Calculated properties

With optB88-vdW//rev-vdW-DF2, we obtain for the reaction cyclo[C(CH3)CH2CHCHCHCH]* → PhMe* + H* on Mo(110) (remark: not checked against measurements) a Δ_rE for separately adsorbed species of -0.95 eV.
Calculations on the reaction AlH* → Al* + H* on Al/Ir-terminated IrAl(110) with rev-vdW-DF2 (remark: this method puts whole depositions too far uphill) yield a Δ_rE for separately adsorbed species of -0.11 eV.
Calculations on Al(CH3)2I* dissociation into Al(CH3)I* and CH3* on Cu(111) with optB88-vdW//rev-vdW-DF2 (remark: this method puts whole depositions too far uphill; a bond is so stretched that an adsorbate may be little more than its pieces) yield a Δ_rE for separately adsorbed species of 0.52 eV.
With RPBE//rev-vdW-DF2, we obtain for the reaction Nb(Cp)* + H* → Nb* + CpH* on Si-terminated NbSi2(10-12) (remark: this method puts whole depositions too far uphill; the surface itself rearranges) a Δ_rE for separately adsorbed species of 2.35 eV.
With ωB97M-V//r2SCAN+rVV10, we obtain for the reaction O-H* + Ru(PhEt)(Et-chd) → O-Ru(Et-chd)(PhEt·H)* (Ru(PhEt)(Et-chd) = (1-ethyl-1,4-cyclohexadiene)(ethylbenzene)ruthenium) on methylated amorphous SiO2 with 2.8 Si-CH3/nm² and 1.4 OH/nm² (model of SiOCH) (in-plane cell area 1.45 nm²) (remark: not checked against measurements; one patch of a glass that a learned potential made; the slab may have a lower form) an adsorbed-product state energy with respect to the isolated reactants of -0.49 eV.
Calculations on the Langmuir–Hinshelwood step H2* + Br* → HBr* + H* on Si-terminated tetragonal WSi2(112) with rev-vdW-DF2 (remark: not checked against measurements) yield a Δ_rE for separately adsorbed species of 0.79 eV.
With ωB97M-V//r2SCAN+rVV10 with a CCSD(T) cluster correction, we obtain for the reaction O-H* + MoO2Br2 → O-MoO2Br* + HBr on β-Si3N4(0001) with 6.0 × 10¹⁴ cm⁻² OH and 6.0 × 10¹⁴ cm⁻² NH (in-plane cell area 1.50 nm²) (remark: not checked against measurements; the slab has a lower form) an adsorbed-product state energy with respect to the isolated reactants of -0.18 eV, an energy of the separated products relative to the separated reactants of 0.00 eV and an E_des of the gaseous product of 0.18 eV.
Calculations on the reaction NH3(g) → NH2* + H* (dissociative adsorption; NH2 goes to the Si atom and H to the Ge atom) at neighbouring atoms of two dimers in one row (bare Si and bare Ge) on clean Si(001) 2×1 (in-plane supercell area 2.36 nm²) with r2SCAN+rVV10 (remark: not checked against measurements; a state with two lone dangling bonds may have a lower, spin-polarized form) yield an E_rxn (product vs. separated reactants) of -1.77 eV.
With r2SCAN+rVV10, we obtain for the reaction Hf(NMe2)4 → Hf(NMe2)3* + NMe2* (Hf(NMe2)4 = tetrakis(dimethylamido)hafnium) at a full inhibitor layer of benzenethiol (bound by PhSH → C6H5* + S* + ½ H2; 1.9 per nm²) on clean Ru(0001) (in-plane cell area 1.57 nm²) (remark: not checked against measurements; the inhibitors move aside, over an unknown barrier) an adsorbed-product state energy with respect to the isolated reactants of 0.09 eV.
Calculations on the reaction SnH4(g) → SnH3* + H* (dissociative adsorption) at two neighbouring rebonded atoms at a step's foot (bare Si and bare Si) on otherwise H-covered Si(001)-2×1 with rebonded SB steps (4.73 nm² cell) with r2SCAN+rVV10 (remark: not checked against measurements) yield an E_rxn (product vs. separated reactants) of -2.80 eV.
Calculations on the reaction IrCl(CO)* → Ir(CO)* + Cl* on Si-terminated IrSi(011) (axes b < a < c) with rev-vdW-DF2 (remark: this method puts whole depositions too far uphill) yield a Δ_rE for separately adsorbed species of -0.33 eV.
With rev-vdW-DF2, we obtain for the reaction AlClI3* → AlClI2* + I* on Al/Co-terminated CoAl(110) (remark: this method puts whole depositions too far uphill; an adsorbate has partly split) a Δ_rE for separately adsorbed species of -1.73 eV.